DFT results

Calculations on an O atom (in CrHO3; bonded to H and Cr; accepting an H bond from O, donating an H bond to O) of the adsorbed product of the step O-CrO2Cl* + H2O → O-CrO2(OH)* + HCl (earlier: CrO2Cl2 binds at O-H and loses Cl as HCl) on α-cristobalite SiO2(101) with 4.9 Q³ silanols/nm² (at a coverage of 0.61/nm²) with r2SCAN ΔSCF on r2SCAN+rVV10 geometries (remark: its lab check passed, but had no case like this; the product may have lower forms; less sure, as electrons probably drifted into a level that the hole pulls down) yield a core-level O 1s binding energy (from the vacuum level of the adsorbate-free surface, calibrated to one measured line) of 537.85 eV, a core-level O 1s binding-energy shift (relative to the substrate's own line) of -0.13 eV and a final-state (screening) part of the O 1s shift (relative to the substrate's own line) of -0.76 eV.

With r2SCAN ΔSCF on r2SCAN+rVV10 geometries, we obtain for a surface O atom (bonded to H and 2 Al, and to Ir of the adsorbate; donating an H bond to O; 0.1 Å above the adsorbate-free surface's top heavy atom; one of 2 alike) beside the adsorbed product of the step O-H* + Ir(acac)3 → O-Ir(acac)2* + Hacac on hydroxylated α-Al2O3 (0001) facet with bridge-bonded OH at a surface concentration of 15.3/nm² (at a coverage of 0.73/nm²) (remark: its lab check passed, but had no case like this; the product may have lower forms) a core-level O 1s binding energy (from the vacuum level of the adsorbate-free surface, calibrated to one measured line) of 536.12 eV, a core-level O 1s binding-energy shift (relative to the substrate's own line) of 1.88 eV, an initial-state part of the O 1s shift (relative to the substrate's own line) of 1.73 eV and a final-state (screening) part of the O 1s shift (relative to the substrate's own line) of 0.15 eV.